ordered Mg$_{0.5}$Cd$_{0.5}$I$_2$ [C2/m], free-standing 2D crystal, 1 layer by LDA -> IP 6.6 eV
CdZnO2 [P4/mmm], (110) surface, 4.5 Å film by PW91 -> IP 4.6 eV
LiNbO3, (0001) film, about 9 Å thick, with H for the outermost Li by HSE06@PBE -> IP 9.1 eV
MgHfN$_2$ [I$\bar{4}$2d], (1 1 0) surface plane, 6.9 Å film by PBE -> IP 3.8 eV